Computed values

C2H6Te2 (C2/c) by r2SCAN+rVV10 → distance to the next valence band 0.28 eV
C18H16BrFO2 (P1) by r2SCAN+rVV10 → distance to the next valence band 0.08 eV